DFT results

Within HSE06 on r2SCAN geometries, an In atom (bonded to 6 O at 2.07 to 2.43 Å) in amorphous InGaZnO4 (defect-free, quenched sample 8) (remark: such values missed their lab check, which had only other elements; a learned potential made the glass) is found to have a ¹¹⁵In nuclear quadrupole coupling constant (C_Q) of -306 MHz. An In atom (bonded to 5 O; to 6 O without the defect; 2.52 Å from the defect) at interstitial H (charge +1; as a hydroxyl; nearest metals Zn at 2.3 Å, In at 2.5 Å, Zn at 2.6 Å, In at 2.7 Å and Zn at 3.2 Å) in In-Ga-Zn oxide (amorphous, 1:1:2 metal atomic ratio) was studied in LAK on r2SCAN geometries (remark: such values missed their lab check, which had only other elements; a learned potential made the glass), where its ¹¹⁵In nuclear quadrupole coupling constant (C_Q) equals 240 MHz. Within r2SCAN with semicore states, an In atom (bonded to 6 O at 2.11 to 2.31 Å) in non-crystalline In2O3 (melt-quench model no. 4, without defects) (remark: such values missed their lab check, which had only other elements; a learned potential made the glass) is found to have a ¹¹⁵In nuclear quadrupole coupling constant (C_Q) of 152 MHz. An In atom (bonded to 5 O at 2.04 to 2.22 Å) in In-Ga-Zn oxide (amorphous, 1:4:1 metal atomic ratio) (melt-quench model no. 2, without defects) was studied in r2SCAN meta-GGA (remark: such values missed their lab check, which had only other elements; a learned potential made the glass), where its ¹¹⁵In nuclear quadrupole coupling constant (C_Q) equals -259 MHz and its EFG asymmetry parameter η equals 0.75. Within LAK on r2SCAN geometries, an In atom (bonded to 4 O; to 5 O without the defect; 2.58 Å from the defect) at an O vacancy (charge 0; the missing O was bonded to 3 In and 1 Zn; nearest metals In at 1.8 Å, In at 2.0 Å, Zn at 2.1 Å, In at 2.6 Å and Ga at 3.3 Å) in In-Ga-Zn oxide (amorphous, 2:1:1 metal atomic ratio) (remark: such values missed their lab check, which had only other elements; a learned potential made the glass) is found to have a ¹¹⁵In nuclear quadrupole coupling constant (C_Q) of -199 MHz. An In atom (bonded to 5 O; 3.51 Å from the defect) at an O vacancy holding one H (charge +1; as H on metal; the missing O was bonded to 1 In, 1 Ga and 1 Zn; nearest metals Ga at 1.8 Å, In at 2.1 Å, Zn at 2.4 Å, In at 3.2 Å and Zn at 3.3 Å) in In-Ga-Zn oxide (amorphous, 4:2:3 metal atomic ratio) was studied in r2SCAN meta-GGA (remark: such values missed their lab check, which had only other elements; a learned potential made the glass; the sign means little, as η is near 1), where its ¹¹⁵In nuclear quadrupole coupling constant (C_Q) equals 158 MHz and its EFG asymmetry parameter η equals 0.93. Within r2SCAN meta-GGA, an In atom (bonded to 6 O; 3.68 Å from the defect) at interstitial H (charge -1; as a hydroxyl; nearest metals In at 2.5 Å, In at 2.6 Å, In at 2.7 Å, Zn at 2.8 Å and In at 2.8 Å) in In-Ga-Zn oxide (amorphous, 3:1:1 metal atomic ratio) (remark: such values missed their lab check, which had only other elements; a learned potential made the glass; metals trap two of the electrons, and in HSE06 such forms are almost never as stable as charge +1; includes a lasting rearrangement of the glass) is found to have a ¹¹⁵In nuclear quadrupole coupling constant (C_Q) of 95 MHz and an EFG asymmetry parameter η of 0.85. Within r2SCAN meta-GGA, an In atom (with a share of the trapped electrons; neighbours O at 2.11, 2.16, 2.24, 2.25 and 2.28 Å; nearest metal In at 2.91 Å; 2.39 Å from the defect) at an O vacancy holding one H (charge -1; as H on metal; the missing O was bonded to 3 In and 1 Ga; nearest metals In at 2.0 Å, Ga at 2.1 Å, In at 2.2 Å, In at 2.4 Å and Ga at 3.2 Å) in amorphous In-Ga oxide (In:Ga = 1:1) (remark: such values missed their lab check, which had only other elements; a learned potential made the glass; it may ionize in a larger cell; metals trap two of the electrons, and in HSE06 such forms are almost never as stable as charge +1) is found to have a ¹¹⁵In nuclear quadrupole coupling constant (C_Q) of -122 MHz and an EFG asymmetry parameter η of 0.39. Within HSE06 on r2SCAN geometries, an In atom (bonded to 5 O; 3.72 Å from the defect) at an O vacancy (charge 0; the missing O was bonded to 1 In and 2 Zn; nearest metals In at 1.7 Å, Zn at 1.7 Å, Zn at 2.6 Å, In at 3.5 Å and In at 3.6 Å) in amorphous In-Zn mixed oxide with a molar In-to-Zn ratio of 5:1 (remark: such values missed their lab check, which had only other elements; a learned potential made the glass) is found to have a ¹¹⁵In nuclear quadrupole coupling constant (C_Q) of 237 MHz. Within r2SCAN meta-GGA, an In atom (bonded to 5 O; 3.95 Å from the defect) at an O vacancy holding one H (charge +1; as H on metal; the missing O was bonded to 2 In and 2 Zn; nearest metals Zn at 2.0 Å, In at 2.3 Å, Zn at 2.4 Å, In at 2.5 Å and Zn at 2.9 Å) in In-Ga-Zn oxide (amorphous, 5:1:6 metal atomic ratio) (remark: such values missed their lab check, which had only other elements; a learned potential made the glass) is found to have a ¹¹⁵In nuclear quadrupole coupling constant (C_Q) of 269 MHz and an EFG asymmetry parameter η of 0.28. An In atom (bonded to 6 O at 2.09 to 2.41 Å) in amorphous In-Zn mixed oxide with a molar In-to-Zn ratio of 2:1 (melt-quench model no. 2, without defects) was studied in r2SCAN with semicore states (remark: such values missed their lab check, which had only other elements; a learned potential made the glass), where its ¹¹⁵In nuclear quadrupole coupling constant (C_Q) equals -323 MHz. An In atom (with a share of the trapped electrons; neighbours O at 2.13, 2.21, 2.27 and 2.27 Å; nearest metal In at 2.72 Å; 5.64 Å from the defect) at interstitial H (charge -1; as a hydroxyl; nearest metals In at 2.6 Å, In at 2.6 Å, In at 2.6 Å, In at 2.8 Å and In at 3.1 Å) in amorphous In-Ga mixed oxide with a molar In-to-Ga ratio of 3:1 was studied in HSE06 on r2SCAN geometries (remark: such values missed their lab check, which had only other elements; a learned potential made the glass; it may ionize in a larger cell; metals trap two of the electrons, and in HSE06 such forms are almost never as stable as charge +1; includes a lasting rearrangement of the glass), where its ¹¹⁵In nuclear quadrupole coupling constant (C_Q) equals -304 MHz and its EFG asymmetry parameter η equals 0.24.